Formula; Case; Functional; Remark; ε(+1/0) − E_VBM, 4H-SiC [eV]
a C dangling bond (backed by three Si, a C adatom over a second-layer C) with added H near the interface of nitrided SiO2 on the polar faces of 4H-SiC; 0.4 Å into the amorphous SiO2 from interface 1, the Si face, (0001), of 4H-SiC against nitrided SiO2; HSE06; "one site in one model; a lower structure may be missing; the defect moves or rebonds away from this site; this method missed its lab check"; 0.20